DFT results

- Sc12Ni5Al in Immm, No. 71: r2SCAN L* value 78, CIELAB red-green coordinate a* 0.00, b* 5, C* (CIELAB color) 5